Compound	Symmetry	Case	Theory	Result
ordered Sc0.25Ga0.75N	Pmn2_1	-	hybrid DFT (HSE06)	calculated band gap 3.78 eV
Eu2Pd6Si	R-3m	-	DFT (r2SCAN)	compression modulus 119 GPa
SrPd3O4	Pm-3n	-	r2SCANh	mass per unit volume 7.93 g/cm3; signed distance to the hull of all other phases (positive above) -70 meV per atom
LuCu3O6	C2/m	-	DD-r2SCANH with spin-orbit coupling	excess of the smallest direct bandgap over the fundamental bandgap at the DD-r2SCANH level 0.32 eV
VCrP	Pnma	(112) slab	r2SCAN+rVV10	E_vac − EF 4.28 eV
Ru2TaGe	I4/mmm	-	DFT (r2SCAN)	net magnetic moment μ 0.00 μB/atom
Sc2Zr3HgB8Bi	P3m1	(0001) slab	DFT (r2SCAN)	surface energy σ 0.35 J/m²
Cu2MgSiSe2S2	C2	-	DFT (r2SCAN)	modulus of rigidity 29 GPa; elastic modulus 77 GPa